[rSCAN] CsSnCl3 (I4/mcm, #140): hole effective mass m_h* harmonically averaged over directions = 0.142 mₑ
[hybrid DFT (HSE06)] Sr2Fe2OS2H2 (I4/mmm): shear modulus (VRH average) = 40.58 GPa, E_Hill = 100.9 GPa, elastic modulus C11 = 154.9 GPa, elastic modulus C12 = 64.36 GPa, elastic modulus C13 = 35.65 GPa, elastic modulus C33 = 69.29 GPa
[hybrid DFT (HSE06)] TiSn3O8 (C222, #21): calculated density = 5.654 g cm⁻³, average nearest-neighbor distance = 1.994 angstrom, lattice parameter along the a axis = 5.532 angstrom, length of lattice vector b = 10.20 angstrom, cell length c = 5.536 angstrom, average bond length from Ti to its 6 closest atoms = 1.969 angstrom
[hybrid DFT (HSE06)] Sc2SnO2 (I4/mmm, #139): density of electronic states g(E) within roughly 0.4 eV on either side of the Fermi level = 0.107 states/eV per atom
[M06-HF] Y2O2Te (I4/mmm): theoretical E_gap = 6.5 eV
[DFT (r2SCAN)] Ag6BiSb (Pmm2, #25): density of electronic states g(E) within roughly 0.4 eV on either side of the Fermi level = 0.249 states/eV per atom, highest phonon frequency at q = 0 for the cell used in the calculation = 133.3 cm⁻¹, E_mix (ref. Ag3Sb and Ag3Bi, both Pmmn) = 5.313 meV atom⁻¹
[PET-OMat-S (machine-learned potential)] C5Ge4Si3 (P3m1): volume = 13 Å^3/atom
[GW (G₀W₀@r²SCAN)] Na2SiSeO6 (R3, #146), (11-20)-plane biaxial strain: +2.25%: theoretical E_gap = 5.7 eV
[DFT (r2SCAN)] La2Ni2AsP (P-6m2): lattice parameter along the a axis = 4.083 angstrom, cell length c = 8.251 angstrom, calculated density = 6.985 g cm⁻³, average nearest-neighbor distance = 2.605 angstrom
[DFT (PBEsol)] ordered Hf1.5Zr0.5Pd (P4mm, #99): density of electronic states g(E) within roughly 0.4 eV on either side of the Fermi level = 0.674 states/eV per atom, highest phonon frequency at q = 0 for the cell used in the calculation = 207.9 cm⁻¹
[hybrid DFT (HSE06)] ZnIn2Se4 (P-42m, #111): lattice parameter along the a axis = 5.807 angstrom, cell length c = 5.735 angstrom, calculated density = 5.245 g cm⁻³, average nearest-neighbor distance = 2.522 angstrom, shortest center-to-vertex distance in the In coordination polyhedron = 2.603 angstrom, distance from indium to the furthest atom in its first coordination sphere = 2.603 angstrom; vs observed: ZnIn2Se4 (defect chalcopyrite, I-4): density = 5.44 g/cm³
[r²SCAN+rVV10] Ba2PdGa (R3m, #160): density of electronic states g(E) within roughly 0.2 eV on either side of the Fermi level = 1.077 states/eV per atom, mean magnitude of the group velocity on the Fermi surface = 2.868 10⁵ m/s
[r²SCAN+rVV10] Ti8Fe2ZnCd (I4/mmm, #139): formation energy from the elements = -0.1 eV per atom
[hybrid DFT (HSE06)] Ba2AlSi3 (Imm2, #44): theoretical E_gap = 0.0 eV
[DFT (PBEsol)] Pt2CdGa (P4/mmm, #123): bulk modulus K = 179 GPa
[HSE06+D3] P2SSe2 (R-3m, #166): theoretical E_gap = 0.6 eV
[DFT (r2SCAN)] CsLaLuF7 (Amm2, #38) (remark: without LO-TO splitting): highest-frequency Γ mode without LO–TO splitting = 485 cm⁻¹
[HISS] YLuAgO2 (I4mm, #107): theoretical E_gap = 0.0 eV
[PET-OMAD-S (machine-learned potential)] ScZrRh2 (Fm-3m): volume = 17 Å^3/atom
[DFT (PBEsol)] AgCuZnSiTe4 (I-4, #82): volume = 27 Å^3/atom
[DFT (PBEsol)] Cs2KInCl4 (P2/m, #10): formation energy from the elements = -1.7 eV per atom
[DFT (PBEsol)] MgBe2Se2S (Cc, #9): bulk modulus K = 71 GPa
[r²SCAN+rVV10] Sn2S3 (C2/m, #12): lattice parameter along the a axis = 6.671 angstrom, length of lattice vector b = 3.849 angstrom, cell length c = 9.258 angstrom, calculated density = 4.801 g cm⁻³, average nearest-neighbor distance = 2.644 angstrom, average bond length from S to its 3 closest atoms = 2.670 angstrom; vs observed: Sn2S3 (ottemannite, Pnma): density = 4.806 g/cm³ (calculated from X-ray cell)
[DFT (r2SCAN)] Rb3At2IBr3Cl3 (Cm, #8) (remark: doubtful: two programs disagree under PBEsol): lattice parameter along the a axis = 17.60 angstrom